When the (110) surface of Bi(TeO3)I (P21/c) (ending in O over O (out of TeO2), Te, TeO (out of TeO2) and O) is calculated with r2SCAN+rVV10, the outer atoms move out from slab middle (O) is -0.18 Å. We ran r2SCAN on the (10-1) surface of K2(H6TeO6)(SeO4) (C2/c) (ending in K over H) and found that its outer atoms move out from slab middle (K) is -0.40 Å. We ran r2SCAN on the (20-1) surface of Mg2C3 (C2/m) (ending in C over Mg, C and Mg) and found that its outer atoms move out from slab middle (C) is -0.02 Å. When the (10-1) Sr2MnMoO6 surface (#14) (top layer O, then O and O) is calculated with r2SCAN+U, the outer atoms move out from slab middle (O) is -0.33 Å. We ran r2SCAN on the (100) Sc2IrPt surface (#123) (top layer half a layer of IrPt, then 2 Sc) and found that its outer atoms move out from slab middle (Ir) is -0.39 Å and its outer atoms move out from slab middle (Pt) is -0.12 Å. When the (001) Nb5Si3 surface (#140) (top layer half a layer of Si, then 2 Nb) is calculated with r2SCAN, the outer atoms move out from slab middle (Si) is -0.26 Å. We ran r2SCAN on the (001) surface of open-framework Si (Si24) (Cmcm) (ending in Si over Si and Si) and found that its outer atoms move out from slab middle (Si) is -0.10 Å. We ran r2SCAN+rVV10 on the (001) Cu2HgSnTe2S2 surface (#5) (top layer half a layer of Hg, then Te) and found that its outer atoms move out from slab middle (Hg) is -1.12 Å. We ran r2SCAN on the (1110) surface of CdZn4Se5 (I-4m2) (ending in CdZn4Se5 over CdZn4Se5) and found that its outer atoms move out from slab middle (Se) is 0.15 Å, its outer atoms move out from slab middle (Zn) is -0.51 Å and its outer atoms move out from slab middle (Cd) is -0.40 Å. When the (101) Sr6Bi3O2 surface (#139) (top layer Sr, then O) is calculated with r2SCAN+rVV10, the outer atoms move out from slab middle (Sr) is -0.01 Å. When the (10-12) CaAl2Si2-type BaCd2As2 surface (#164) (top layer half a layer of Ba, then Cd) is calculated with r2SCAN+rVV10, the outer atoms move out from slab middle (Ba) is -0.09 Å. We ran r2SCAN on the (0001) MgAu2Ga surface (#194) (top layer half a layer of Mg, then Au) and found that its outer atoms move out from slab middle (Mg) is -0.27 Å.